Formula, Space group, Functional, Remark, Result
Bi4Al3I13, Cm, r²SCAN+D4, -, E_f -0.6 eV per atom
Cs2K2AuSb, No. 187, r²SCAN+rVV10, -, compression modulus 15 GPa
ordered Sr0.5Ca0.5Rh2As2, No. 123, DFT (r2SCAN), -, compression modulus 79 GPa
NiAlF6, No. 14, r²SCAN+U, the magnetic order is undecided, magnetization M 0.1 μ_B/atom